Calculated properties

[r²SCAN] additional Cl atom in a-Ir45Ta55, one cell, TS of the lowest-barrier percolation pathway, neighbors Ir–2.27 Å, Ta–2.31/2.34/2.40/2.49/2.90 Å, ZPE neglected (remark: not checked against measurements; a site's energy may be too low, if the glass itself settled; a most stable site has a host atom moved to another place, and a lower one may have been missed; for H in metallic glasses such barriers are mostly above the measured ones; a learned potential made the glass): Ea for diffusion = 2.73 eV
[r²SCAN] additional O atom in a-Ru70Ta30, one cell, migration-limiting saddle on the easiest endless route, neighbours Ta 1.96 Å, Ta 1.97 Å, Ru 2.12 Å, zero-point energy not included (remark: not checked against measurements; the glass itself settled at a site, which makes this unsure; a most stable site has a host atom moved to another place, and a lower one may have been missed; for H in metallic glasses such barriers are mostly above the measured ones; a learned potential made the glass): Ea for diffusion = 1.88 eV
[PBEsol on rescaled r2SCAN geometries] additional F atom in a-Ru72B28, in one cell, at the highest saddle of the easiest endless path, with nearby atoms Ru 2.06, Ru 2.08, Ru 2.08, Ru 2.14, Ru 2.60 Å away, without zero-point energy (remark: not checked against measurements; a most stable site has a host atom moved to another place, and a lower one may have been missed; for H in metallic glasses such barriers are mostly above the measured ones; a learned potential made the glass): Ea for diffusion = 1.69 eV
[r²SCAN] additional C atom in a-Ti35Si22N43, one simulation cell, top saddle of the lowest-energy percolating diffusion path, with Si at 1.87 Å, Ti at 1.97 Å and Ti at 1.98 Å, ZPE neglected (remark: not checked against measurements; a site's energy may be too low, if the glass itself settled; a cell of the glass isn't fully settled; the settled glass's own saddles weren't calculated, which makes the barrier unsure; a most stable site has a host atom moved to another place, and a lower one may have been missed; for H in metallic glasses such barriers are mostly above the measured ones; a learned potential made the glass): Ea for diffusion = 2.14 eV
[PBEsol on rescaled r2SCAN geometries] additional S atom in a-MoN, one cell, TS of the lowest-barrier percolation pathway, neighbors N–1.64 Å, Mo–2.30/2.42/2.44/2.71/2.72 Å, ZPE neglected (remark: not checked against measurements; a most stable site has a host atom moved to another place, and a lower one may have been missed; an unconverged hop may be higher; for H in metallic glasses such barriers are mostly above the measured ones; a learned potential made the glass): Ea for diffusion = 3.51 eV